Simulation summary

Ge in Si(001) (strain −4%, Δμ_H = −0.4 eV); r²SCAN; surface energy (E_surf) 0.723 J m-2; clearing potential Δμ_clear -1.03 eV; distance to the nearest phase boundary 0.29 eV; energy change upon segregation ΔE_seg -0.0281 eV